1. Ag$_{2}$PbSnCl$_{6}$ [R3]: r2SCAN shifted to the HSE06 gap+SOC long-wavelength refractive index 2.05, high-frequency dielectric constant ε$_{∞}$ 4.22, refractive index at a wavelength of 589 nm 2.13, zero-frequency electronic birefringence Δn(0) 0.067, birefringence value (Δn) at λ = 589 nm 0.081, constringence 18
2. YCu3Te3 [R-3]: r²SCAN B/G ratio 3.37, longitudinal speed of sound 3.31 km s⁻¹, transverse sound velocity 1.53 km s⁻¹, Debye-averaged speed of sound 1.72 km s⁻¹, characteristic Debye temperature Θ 178 K, minimum lattice contribution to the thermal conductivity 0.43 W/mK
3. Mg$_{3}$Pd$_{2}$Ga$_{4}$ [C2/m]: r²SCAN volume-specific absorption cross-section σ$_{abs}$/V of a small sphere in H₂O (400–700 nm) 12 μm²/μm³, volume-specific absorption cross-section σ$_{abs}$/V of a small sphere in H₂O (700–1350 nm) 4.0 μm²/μm³
4. Ba2GeBiAs [P21/m]: r2SCAN+rVV10 plasma frequency ω$_{p}$ 1.06 eV, Fermi velocity v$_{F}$ (rms) 3.58 ×10⁵ m/s, product of electrical resistivity ρ and carrier mean free path λ 163 ×10⁻¹⁶ Ω m², ω$_{p}$,min 0.76 eV, Drude plasma energy (maximum over directions) 1.46 eV, best-axis ρλ 94.1 ×10⁻¹⁶ Ω m²
5. SrVSbO$_{6}$ [P$\bar{3}$1c]: r²SCAN m$_{h}$* (ab plane) 8.4 m0, effective hole mass along the crystallographic c axis 7.5 m0
6. Sr$_{3}$MnTiO$_{7}$ [I4mm]: r2SCAN+U manganese 3d occupation number per atom 4.8, manganese 3d band centre (filled states only, valence band top at zero) -4.06 eV, titanium 3d occupation number per atom 1.9, titanium 3d band centre (filled states only, valence band top at zero) -3.24 eV, oxygen 2p occupation number per atom 5.1, oxygen 2p band centre (filled states only, valence band top at zero) -2.05 eV
7. Ba$_{3}$Rh(BO$_{3}$)$_{3}$ [R$\bar{3}$]: r²SCAN elastic stiffness constant C$_{15}$ 11.3 GPa
8. Ca$_{5}$MnO$_{6}$ [C2/m]: r2SCAN+U electron density-of-states effective mass 1.6 m0, 300 K effective density of conduction-band states N$_{C}$ 5.1e+19 cm⁻³, energy difference from the first conduction band to the next with the same spin 0.65 eV, m$_{h}$* (DOS) 26 m0, N$_{v}$ at 300 K 3.4e+21 cm⁻³, VB1–VB2 splitting in the spin channel of the VBM 0.00 eV